We ran r2SCAN on PtAl [No. 225] and found that its magnetic moment is 0.00 Bohr magnetons per atom.

We ran r2SCAN+rVV10 on HgTlSi7As [No. 156] and found that its magnetic moment is 0.00 Bohr magnetons per atom.

We ran r2SCAN+rVV10 on AgHgSbTe3 [No. 9] and found that its magnetic moment is 0.00 Bohr magnetons per atom.

We ran r2SCAN+rVV10 on PbTeBr6 [No. 148] and found that its magnetic moment is 0.00 Bohr magnetons per atom.

We ran r2SCAN on lautite (CuAsS) [No. 62] and found that its magnetic moment is 0.00 Bohr magnetons per atom.

We ran r2SCAN on CrPd7Si [No. 129] and found that its magnetic moment is 0.00 Bohr magnetons per atom.

When KScO2 [No. 33] is calculated with r2SCAN, the magnetic moment is 0.00 Bohr magnetons per atom.

When LaTe (lanthanum monotelluride) [No. 194] is calculated with r2SCAN+rVV10, the magnetic moment is 0.00 Bohr magnetons per atom.

We ran PBE on KCu2TaS4 [Ama2] and found that its magnetic moment is 0.00 Bohr magnetons per atom.

When L21 Fe2NbAl is calculated with PBE, the magnetic moment is 0.00 Bohr magnetons per atom.

We ran r2SCAN+U on Fe2(SO4)2(OH)·H2O [No. 1] and found that its magnetic moment is 0.00 Bohr magnetons per atom.

We ran r2SCAN on CsLiZrF6 [No. 182] and found that its magnetic moment is 0.00 Bohr magnetons per atom.